DFT results

Q: What does DFT (r2SCAN) give for TaYC2 (#166)?
A: The resistivity times mean free path, ρλ (along c) is 26.48 10⁻¹⁶ Ω m².

Task: estimate the DFT (r2SCAN) result for LiCa2SrBa (#123).
Answer: resistivity times mean free path, ρλ (along c) 21.18 10⁻¹⁶ Ω m²

Task: estimate the DFT-PBEsol result for BaPdSnSi2 (I4mm) (on the lattice of BaPdGeSi2).
Answer: resistivity times mean free path, ρλ (along c) 25.05 10⁻¹⁶ Ω m²

Task: estimate the DFT (r2SCAN) result for BaAuSiGe2 (I4mm).
Answer: resistivity times mean free path, ρλ (along c) 54.72 10⁻¹⁶ Ω m²

Q: What does DFT (r2SCAN) give for Pd3S2 (#155)?
A: The resistivity times mean free path, ρλ (along c) is 21.27 10⁻¹⁶ Ω m².

Task: estimate the DFT-PBEsol result for AlCuV (#107) (lattice parameters set to TaCuAl values).
Answer: resistivity times mean free path, ρλ (along c) 37.86 10⁻¹⁶ Ω m²

Task: estimate the DFT (r2SCAN) result for Al2CuPt2 (#156) (lattice parameters set to Ni2CuAl2 values).
Answer: resistivity times mean free path, ρλ (along c) 15.12 10⁻¹⁶ Ω m²

Task: estimate the r2SCAN+rVV10 result for NiCuY2 (#123).
Answer: resistivity times mean free path, ρλ (along c) 9.613 10⁻¹⁶ Ω m²

Task: estimate the DFT-PBEsol result for Hf3C2N (#164).
Answer: resistivity times mean free path, ρλ (along c) 22.97 10⁻¹⁶ Ω m², Poisson's ratio (Hill average) 0.192, longitudinal speed of sound in a polycrystal 6.305 km/s, transverse speed of sound in a polycrystal 3.895 km/s and elastic Debye temperature 558.8 K

Task: estimate the DFT (r2SCAN) result for Cu5Si (#155).
Answer: resistivity times mean free path, ρλ (along c) 10.58 10⁻¹⁶ Ω m²

Task: estimate the DFT (r2SCAN) result for Rh3Nb2Mg (#123).
Answer: resistivity times mean free path, ρλ (along c) 10.43 10⁻¹⁶ Ω m²

Q: What does DFT-PBEsol give for ZrO (#189) (lattice parameters set to TiO values)?
A: The resistivity times mean free path, ρλ (along c) is 60.59 10⁻¹⁶ Ω m².

Q: What does DFT (r2SCAN) give for Zn4CuHf (#191)?
A: The resistivity times mean free path, ρλ (along c) is 7.732 10⁻¹⁶ Ω m².

Task: estimate the DFT (r2SCAN) result for Nb3W2Al (P4/mmm) (on the lattice of V3W2Al).
Answer: resistivity times mean free path, ρλ (along c) 10.38 10⁻¹⁶ Ω m²

Q: What does DFT (r2SCAN) give for AlRu3Mo2 (#123)?
A: The resistivity times mean free path, ρλ (along c) is 14.08 10⁻¹⁶ Ω m².

Q: What does DFT-PBEsol give for Zn3RuLa2 (#166)?
A: The resistivity times mean free path, ρλ (along c) is 12.80 10⁻¹⁶ Ω m².